Relaxed structures from a DFT study of Cu on Ga's site at the Ga core of the Lomer edge dislocation in GaAs (F-43m)

They can include metastable forms and reference structures, such as a clean host or a free molecule. Learned potentials proposed many of the starting structures, and made any amorphous part.

The defect in the dipole's cell (As280CuGa279, charge -2), relaxed in r2SCAN:
560
Lattice="19.9079 -20.1493 -2.0116 19.9108 20.1493 1.9971 0 0 16.0337" pbc="T T T"
Ga 19.969 -17.998 -0.007
As 22.063 -16.566 -0.009
As 18.083 -16.513 -0.007
Ga 24.437 -12.282 -0.015
Ga 20.442 -12.249 -0.008
Ga 16.546 -12.142 -0.006
Ga 12.63 -11.98 -0.005
As 26.51 -10.879 -0.008
As 18.531 -10.754 -0.006
As 22.452 -10.811 -0.008
As 10.614 -10.675 -0.004
As 14.637 -10.68 -0.005
Ga 8.632 -6.672 -0.003
Ga 12.597 -6.672 -0.005
Ga 16.493 -6.559 -0.006
Ga 20.359 -6.471 -0.007
Ga 24.368 -6.466 -0.009
Ga 28.464 -6.387 -0.012
Ga 32.585 -6.387 -0.013
As 10.614 -5.362 -0.004
As 6.729 -5.219 -0.003
As 14.5 -5.22 -0.005
As 18.348 -5.031 -0.007
As 22.309 -5.021 -0.008
As 26.351 -4.975 -0.009
As 34.698 -4.976 -0.011
As 30.525 -4.858 -0.011
Ga 9.397 -1.221 -0.004
Ga 11.833 -1.222 -0.004
Ga 5.591 -0.796 -0.001
Ga 15.638 -0.796 -0.007
Ga 1.565 -0.729 0
Ga 19.664 -0.729 -0.007
Ga 23.712 -0.695 -0.008
Ga 37.338 -0.695 -0.013
Ga 27.809 -0.623 -0.01
Ga 33.24 -0.622 -0.011
As 10.613 3.163 1.903
Ga 8.585 7.684 1.944
Ga 12.646 7.685 1.941
As 19.564 -19.401 1.997
Ga 18.298 -15.095 1.997
Ga 22.271 -15.139 1.993
As 20.334 -13.674 1.996
As 24.357 -13.74 1.991
As 16.479 -13.521 1.999
Ga 18.529 -9.359 1.998
Ga 22.452 -9.366 1.995
Ga 26.493 -9.397 1.99
Ga 10.615 -9.331 2
Ga 14.626 -9.332 1.999
As 8.605 -8.018 2.001
As 12.623 -8.017 1.999
As 16.576 -7.932 1.998
As 20.467 -7.897 1.997
As 24.458 -7.923 1.997
As 28.511 -7.881 1.993
Ga 10.615 -4.027 2
Ga 6.848 -3.854 2.002
Ga 14.382 -3.854 2
Ga 18.144 -3.614 1.996
Ga 22.114 -3.589 1.996
Ga 26.211 -3.521 1.995
Ga 34.838 -3.521 1.993
Ga 30.525 -3.366 1.993
As 8.795 -2.508 1.999
As 12.434 -2.51 1.999
As 5.129 -2.202 2
As 16.101 -2.201 1.994
As 20.035 -2.139 1.996
As 24.048 -2.115 1.996
As 37.001 -2.115 1.991
As 28.216 -2.024 1.995
As 32.833 -2.024 1.993
Ga 8.288 1.937 2.012
Ga 12.942 1.937 2.005
Ga 4.099 2.116 2.001
Ga 17.131 2.116 1.993
Ga 21.17 2.151 1.996
Ga 25.118 2.207 1.996
Ga 35.933 2.207 1.991
Ga 28.789 2.679 1.994
Ga 32.261 2.679 1.993
As 6.284 3.465 1.987
As 14.945 3.465 1.982
As 19.075 3.583 1.995
As 23.056 3.636 1.996
As 26.765 3.929 1.995
As 34.284 3.93 1.992
As 30.525 4.274 1.994
Ga 16.702 7.866 1.991
Ga 20.698 7.9 1.996
Ga 24.594 8.007 1.995
Ga 28.51 8.169 1.994
As 10.615 9.223 1.995
As 14.629 9.27 2.001
As 18.687 9.337 1.998
As 22.609 9.395 1.996
As 26.502 9.469 1.995
Ga 24.648 13.59 1.995
Ga 16.774 13.683 2
Ga 20.781 13.678 1.998
As 18.831 15.129 1.999
As 22.792 15.118 1.997
Ga 19.962 -18 4.002
As 22.054 -16.564 4
As 18.08 -16.512 4.002
Ga 24.439 -12.289 3.996
Ga 20.445 -12.25 4
Ga 16.547 -12.142 4.003
Ga 12.631 -11.98 4.004
As 26.515 -10.887 3.996
As 18.533 -10.755 4.002
As 22.457 -10.813 3.999
As 10.614 -10.676 4.004
As 14.638 -10.681 4.003
Ga 8.632 -6.674 4.005
Ga 12.597 -6.673 4.003
Ga 16.494 -6.561 4.003
Ga 20.361 -6.471 4
Ga 24.369 -6.467 4
Ga 28.465 -6.387 3.996
Ga 32.584 -6.387 3.995
As 10.614 -5.363 4.003
As 6.728 -5.222 4.005
As 14.501 -5.222 4.003
As 18.349 -5.032 3.999
As 22.31 -5.021 4.001
As 26.352 -4.976 3.999
As 34.697 -4.976 3.997
As 30.524 -4.857 3.998
Ga 9.397 -1.231 4.006
Ga 11.833 -1.231 4.007
Ga 5.571 -0.814 4.01
Ga 15.658 -0.813 4.003
Ga 1.56 -0.732 4.007
Ga 19.67 -0.732 4
Ga 23.714 -0.696 4
Ga 37.335 -0.695 3.996
Ga 27.81 -0.623 3.999
Ga 33.24 -0.622 3.997
As 7.75 0.534 3.997
As 13.478 0.535 3.991
As 3.69 0.702 4.003
As 17.538 0.703 3.995
As 21.573 0.748 3.999
As 25.614 0.817 4
As 35.437 0.819 3.995
As 29.28 1.34 3.999
As 31.77 1.34 3.997
Ga 10.615 4.576 3.955
Ga 6.423 4.904 3.99
Ga 14.807 4.904 3.985
Ga 18.868 5.01 3.997
Ga 22.841 5.054 4
Ga 26.676 5.304 3.999
Ga 34.375 5.304 3.996
Ga 30.525 5.575 3.998
As 8.593 6.207 3.987
As 12.637 6.206 3.984
As 16.781 6.409 3.997
As 20.805 6.475 4
As 24.661 6.628 3.999
As 28.515 6.833 3.998
As 32.536 6.834 3.997
Ga 10.616 10.725 3.989
Ga 14.647 10.752 3.999
Ga 18.689 10.783 4.001
Ga 22.612 10.791 4
Ga 26.514 10.816 3.999
As 16.682 12.225 4.005
As 24.564 12.218 3.999
As 12.629 12.268 4.003
As 20.673 12.252 4.001
Ga 22.996 16.535 4
Ga 19.026 16.56 4.003
As 21.105 18.01 4.001
As 19.563 -19.401 6.006
Ga 18.298 -15.095 6.006
Ga 22.268 -15.141 6.006
As 20.334 -13.673 6.006
As 24.354 -13.739 6.005
As 16.479 -13.52 6.007
Ga 18.531 -9.36 6.006
Ga 22.455 -9.368 6.004
Ga 26.5 -9.404 6.004
Ga 10.615 -9.332 6.009
Ga 14.627 -9.333 6.007
As 8.605 -8.019 6.009
As 12.624 -8.018 6.007
As 16.578 -7.933 6.006
As 20.47 -7.898 6.004
As 24.463 -7.929 6.004
As 28.512 -7.881 6.003
Ga 10.615 -4.033 6.009
Ga 6.846 -3.86 6.01
Ga 14.385 -3.86 6.008
Ga 18.151 -3.621 6.006
Ga 22.116 -3.589 6.004
Ga 26.213 -3.521 6.003
Ga 34.837 -3.522 6.001
Ga 30.525 -3.365 6.002
As 8.794 -2.515 6.008
As 12.436 -2.516 6.008
As 5.122 -2.212 6.011
As 16.107 -2.211 6.004
As 20.037 -2.14 6.004
As 24.049 -2.115 6.004
As 36.999 -2.115 6
As 28.217 -2.024 6.003
As 32.833 -2.024 6.001
Ga 8.196 1.9 6.007
Ga 13.034 1.9 6.002
Ga 4.071 2.101 6.011
Ga 17.159 2.102 6.002
Ga 21.177 2.149 6.004
Ga 25.12 2.206 6.004
Ga 35.93 2.207 6
Ga 28.79 2.679 6.003
Ga 32.26 2.679 6.001
As 10.615 3.102 6.008
As 6.251 3.467 6.006
As 14.979 3.467 6.001
As 19.085 3.585 6.004
As 23.059 3.637 6.005
As 26.766 3.93 6.003
As 34.283 3.93 6.001
As 30.525 4.274 6.002
Ga 8.602 7.697 5.994
Ga 12.629 7.695 5.992
Ga 16.701 7.86 6.002
Ga 20.696 7.899 6.004
Ga 24.592 8.007 6.003
Ga 28.509 8.169 6.002
As 10.616 9.234 6.005
As 14.624 9.262 6.004
As 18.683 9.335 6.006
As 22.607 9.395 6.004
As 26.501 9.468 6.003
Ga 24.646 13.589 6.004
Ga 16.773 13.682 6.009
Ga 20.78 13.677 6.005
As 18.831 15.128 6.007
As 22.79 15.117 6.004
Ga 19.962 -18 8.011
As 22.054 -16.564 8.011
As 18.08 -16.512 8.011
Ga 24.439 -12.289 8.013
Ga 20.445 -12.25 8.011
Ga 16.547 -12.142 8.012
Ga 12.631 -11.979 8.013
As 26.516 -10.887 8.011
As 18.534 -10.755 8.011
As 22.457 -10.813 8.009
As 10.614 -10.676 8.013
As 14.638 -10.68 8.012
Ga 8.631 -6.676 8.014
Ga 12.598 -6.676 8.012
Ga 16.496 -6.563 8.011
Ga 20.363 -6.474 8.009
Ga 24.369 -6.467 8.007
Ga 28.466 -6.387 8.009
Ga 32.584 -6.387 8.008
As 10.614 -5.367 8.013
As 6.728 -5.224 8.014
As 14.502 -5.225 8.012
As 18.352 -5.036 8.009
As 22.311 -5.022 8.008
As 26.352 -4.976 8.007
As 34.697 -4.977 8.005
As 30.525 -4.858 8.006
Ga 9.397 -1.238 8.013
Ga 11.833 -1.239 8.013
Ga 5.561 -0.821 8.016
Ga 15.668 -0.82 8.01
Ga 1.554 -0.736 8.017
Ga 19.675 -0.736 8.009
Ga 23.715 -0.696 8.008
Ga 37.334 -0.696 8.004
Ga 27.811 -0.623 8.007
Ga 33.239 -0.623 8.005
As 7.749 0.527 8.016
As 13.48 0.528 8.011
As 3.685 0.699 8.018
As 17.544 0.7 8.009
As 21.575 0.748 8.009
As 25.614 0.818 8.009
As 35.436 0.819 8.004
As 29.28 1.34 8.007
As 31.77 1.341 8.006
Ga 10.616 4.613 8.014
Ga 6.413 4.902 8.016
Ga 14.818 4.901 8.011
Ga 18.872 5.008 8.01
Ga 22.842 5.054 8.009
Ga 26.676 5.304 8.007
Ga 34.375 5.304 8.005
Ga 30.525 5.575 8.006
As 8.586 6.21 8.014
As 12.645 6.209 8.013
As 16.785 6.41 8.011
As 20.806 6.476 8.01
As 24.661 6.629 8.008
As 28.515 6.834 8.007
As 32.536 6.834 8.005
Ga 10.616 10.729 8.014
Ga 14.641 10.745 8.012
Ga 18.686 10.78 8.01
Ga 22.61 10.79 8.008
Ga 26.513 10.815 8.007
As 16.677 12.22 8.012
As 24.563 12.216 8.007
As 12.629 12.268 8.013
As 20.67 12.251 8.009
Ga 22.99 16.528 8.01
Ga 19.025 16.56 8.011
As 21.103 18.009 8.008
As 19.565 -19.401 10.016
Ga 18.299 -15.095 10.015
Ga 22.271 -15.139 10.018
As 20.335 -13.674 10.015
As 24.357 -13.74 10.018
As 16.479 -13.521 10.016
Ga 18.529 -9.359 10.015
Ga 22.452 -9.366 10.014
Ga 26.494 -9.397 10.017
Ga 10.615 -9.332 10.018
Ga 14.626 -9.333 10.016
As 8.605 -8.018 10.019
As 12.624 -8.018 10.017
As 16.577 -7.933 10.016
As 20.468 -7.897 10.014
As 24.459 -7.924 10.01
As 28.512 -7.881 10.012
Ga 10.615 -4.033 10.017
Ga 6.846 -3.86 10.018
Ga 14.385 -3.861 10.015
Ga 18.152 -3.621 10.013
Ga 22.117 -3.59 10.013
Ga 26.212 -3.522 10.011
Ga 34.837 -3.522 10.009
Ga 30.525 -3.366 10.011
As 8.794 -2.515 10.018
As 12.436 -2.517 10.018
As 5.122 -2.212 10.021
As 16.108 -2.212 10.015
As 20.038 -2.141 10.015
As 24.05 -2.115 10.012
As 36.999 -2.115 10.008
As 28.216 -2.025 10.011
As 32.833 -2.025 10.01
Ga 8.197 1.901 10.025
Ga 13.034 1.9 10.02
Ga 4.071 2.101 10.024
Ga 17.16 2.101 10.016
Ga 21.177 2.149 10.014
Ga 25.12 2.206 10.013
Ga 35.93 2.207 10.008
Ga 28.79 2.679 10.011
Ga 32.26 2.679 10.01
As 10.615 3.102 10.019
As 6.252 3.467 10.026
As 14.979 3.467 10.021
As 19.085 3.585 10.016
As 23.059 3.637 10.014
As 26.766 3.93 10.012
As 34.284 3.93 10.009
As 30.525 4.274 10.011
Ga 8.603 7.695 10.036
Ga 12.629 7.696 10.035
Ga 16.702 7.86 10.02
Ga 20.696 7.899 10.015
Ga 24.592 8.007 10.013
Ga 28.509 8.169 10.011
As 10.616 9.234 10.023
As 14.624 9.262 10.02
As 18.683 9.336 10.016
As 22.607 9.395 10.013
As 26.501 9.469 10.012
Ga 24.645 13.587 10.012
Ga 16.772 13.682 10.015
Ga 20.777 13.675 10.014
As 18.83 15.128 10.014
As 22.788 15.113 10.014
Ga 19.97 -17.998 12.019
As 22.064 -16.567 12.02
As 18.083 -16.513 12.019
Ga 24.437 -12.282 12.024
Ga 20.442 -12.249 12.02
Ga 16.546 -12.142 12.02
Ga 12.63 -11.98 12.021
As 26.511 -10.879 12.015
As 18.531 -10.754 12.02
As 22.453 -10.812 12.017
As 10.614 -10.675 12.022
As 14.637 -10.68 12.02
Ga 8.632 -6.674 12.023
Ga 12.597 -6.673 12.021
Ga 16.494 -6.561 12.02
Ga 20.36 -6.471 12.018
Ga 24.368 -6.467 12.016
Ga 28.464 -6.387 12.017
Ga 32.585 -6.387 12.016
As 10.614 -5.363 12.023
As 6.729 -5.222 12.024
As 14.501 -5.222 12.021
As 18.349 -5.032 12.02
As 22.309 -5.021 12.017
As 26.351 -4.975 12.016
As 34.698 -4.976 12.014
As 30.525 -4.858 12.015
Ga 9.398 -1.231 12.019
Ga 11.834 -1.232 12.019
Ga 5.571 -0.814 12.022
Ga 15.66 -0.814 12.016
Ga 1.559 -0.732 12.027
Ga 19.671 -0.732 12.019
Ga 23.714 -0.696 12.017
Ga 37.335 -0.695 12.012
Ga 27.81 -0.623 12.016
Ga 33.239 -0.623 12.014
As 7.75 0.534 12.035
As 13.481 0.532 12.028
As 3.691 0.702 12.031
As 17.54 0.702 12.023
As 21.574 0.748 12.018
As 25.614 0.817 12.017
As 35.437 0.818 12.012
As 29.28 1.34 12.015
As 31.77 1.341 12.014
Ga 6.424 4.904 12.042
Ga 14.807 4.903 12.037
Ga 18.868 5.01 12.022
Ga 22.842 5.054 12.018
Ga 26.676 5.304 12.016
Ga 34.375 5.304 12.014
Ga 30.525 5.575 12.015
As 8.594 6.206 12.044
As 12.637 6.205 12.041
As 16.782 6.409 12.024
As 20.805 6.475 12.019
As 24.661 6.628 12.017
As 28.515 6.834 12.016
As 32.536 6.834 12.014
Ga 10.617 10.725 12.039
Ga 14.648 10.752 12.026
Ga 18.688 10.782 12.021
Ga 22.611 10.79 12.018
Ga 26.514 10.816 12.017
As 16.682 12.225 12.018
As 24.564 12.217 12.017
As 12.629 12.268 12.023
As 20.672 12.252 12.019
Ga 22.99 16.528 12.017
Ga 19.024 16.559 12.019
As 21.102 18.008 12.02
Ga 10.615 4.574 12.073
As 19.568 -19.401 14.023
Ga 18.297 -15.094 14.023
Ga 22.27 -15.135 14.022
As 20.331 -13.674 14.022
As 24.353 -13.743 14.021
As 16.477 -13.521 14.024
Ga 18.528 -9.359 14.024
Ga 22.451 -9.365 14.021
Ga 26.491 -9.399 14.02
Ga 10.615 -9.331 14.026
Ga 14.626 -9.332 14.024
As 8.605 -8.017 14.027
As 12.623 -8.017 14.025
As 16.576 -7.932 14.024
As 20.467 -7.896 14.023
As 24.457 -7.923 14.021
As 28.511 -7.881 14.02
Ga 10.615 -4.027 14.026
Ga 6.848 -3.854 14.026
Ga 14.382 -3.855 14.024
Ga 18.145 -3.614 14.024
Ga 22.114 -3.589 14.022
Ga 26.211 -3.521 14.02
Ga 34.839 -3.521 14.018
Ga 30.525 -3.366 14.019
As 8.795 -2.508 14.027
As 12.434 -2.51 14.027
As 5.129 -2.202 14.032
As 16.101 -2.202 14.026
As 20.036 -2.139 14.023
As 24.048 -2.115 14.021
As 37.001 -2.115 14.017
As 28.216 -2.024 14.02
As 32.833 -2.024 14.018
Ga 8.289 1.935 14.02
Ga 12.941 1.935 14.012
Ga 4.1 2.116 14.033
Ga 17.132 2.116 14.025
Ga 21.17 2.151 14.022
Ga 25.118 2.206 14.021
Ga 35.933 2.207 14.016
Ga 28.789 2.678 14.019
Ga 32.261 2.679 14.018
As 6.285 3.465 14.045
As 14.945 3.464 14.039
As 19.075 3.583 14.024
As 23.056 3.636 14.022
As 26.765 3.929 14.02
As 34.284 3.93 14.018
As 30.525 4.274 14.019
Ga 16.703 7.866 14.031
Ga 20.698 7.9 14.023
Ga 24.594 8.007 14.021
Ga 28.51 8.169 14.02
As 10.616 9.223 14.033
As 14.629 9.27 14.023
As 18.687 9.337 14.024
As 22.609 9.395 14.021
As 26.502 9.469 14.021
Ga 24.647 13.589 14.021
Ga 16.773 13.682 14.025
Ga 20.78 13.678 14.023
As 18.831 15.128 14.024
As 22.791 15.117 14.024
As 10.616 3.158 14.122
Ga 8.586 7.685 14.086
Ga 12.646 7.683 14.084
As 7.769 0.559 16.033
As 13.46 0.56 16.027
As 3.698 0.705 16.034
As 17.532 0.706 16.026
As 21.57 0.749 16.026
As 25.612 0.817 16.026
As 35.438 0.819 16.021
As 29.28 1.34 16.024
As 31.77 1.34 16.023
Cu 10.614 4.663 16.027
Ga 6.463 4.956 16.034
Ga 14.766 4.956 16.026
Ga 18.869 5.015 16.026
Ga 22.844 5.055 16.026
Ga 26.677 5.304 16.024
Ga 34.374 5.304 16.022
Ga 30.525 5.575 16.023
As 8.658 6.159 16.032
As 12.569 6.159 16.03
As 16.785 6.405 16.027
As 20.809 6.475 16.026
As 24.663 6.628 16.025
As 28.515 6.834 16.024
As 32.535 6.834 16.022
Ga 10.616 10.723 16.031
Ga 14.649 10.75 16.029
Ga 18.689 10.783 16.028
Ga 22.612 10.791 16.026
Ga 26.514 10.816 16.025
As 16.683 12.226 16.029
As 24.565 12.218 16.025
As 12.63 12.269 16.03
As 20.673 12.253 16.027
Ga 22.996 16.535 16.028
Ga 19.027 16.561 16.028
As 21.105 18.01 16.028
